Simulation summary

r²SCAN+rVV10 run on hexagonal Cs₂NaBi (space group P6₃/mmc, No. 194) finished: m_h (∥ ab) = 2.9 m_e, hole effective mass along the c axis = 2.5 m_e
r²SCAN run on LaCo2B2 (space group I4/mmm) finished: mean Bader effective charge Q_B of La = 1.53 e, mean Bader effective charge Q_B of Co = -0.15 e, mean Bader effective charge Q_B of B = -0.61 e
r²SCAN+rVV10 run on NH4C2HO4 (space group P21/c) finished: bulk modulus = 25 GPa
r²SCAN+rVV10 run on tetragonal BaAuBi (space group I4₁md, No. 109) finished: mean Bader effective charge Q_B of Ba = 1.34 e, mean Bader effective charge Q_B of Au = -0.83 e, mean Bader effective charge Q_B of Bi = -0.51 e